Simulation summary

SCAN+rVV10 gives orthorhombic Sr2IrPdN2 (Pmmm, orthorhombic) an electronic density of states near the Fermi level (within about 0.2 eV) of 0.333 states/eV per atom.

HSE06 hybrid DFT predicts that tetragonal MgSc2Sn (P4/mmm, tetragonal) has a softest optical mode frequency at q = 0 (negative if unstable) of 143.7 cm⁻¹.